Simulation summary

- the aqueous cleavage of the Cd-S bond of Cd(OH)(H2O)2-SH (a cluster model of CdS) by H3PO4, 3 further explicit waters, etchant at 1 mol/L, an alternative to the lowest path found, a path on which the metal first binds the new group: PBE0-D3(BJ)/SMD//B3LYP-D4 (remark: this method missed its lab check; the metal has fewer neighbors than in many solids, so may react far more easily than its film; the metal may hold too few waters; ωB97M-V's barriers on metals are below measured ones) Gibbs energy barrier at 25 °C (largest rise from the reactants or any minimum reached first) 62.5 kJ/mol